Calculated properties

TASK gives substitutional C at the Si site near the interface between SiO2 and the polar faces of 4H-SiC (depth 5.8 Å in the 4H-SiC, SiO2 on Si-face (0001), interface 1) (remark: one site in one model; one charge is only metastable; the same calculation in HSE06 missed its lab check) a transition level above valence band of 4H-SiC (+1/0) of -0.38 eV.